Computed values

## NaLiBF5 (C2/c)
PET-MAD-S 1.6 (machine-learned potential) results
remark: doubtful: the cell and its end members may not have kept one structure
mixing enthalpy with respect to I41/amd Li2BF5 and I41/amd Na2BF5: -0.662 meV atom⁻¹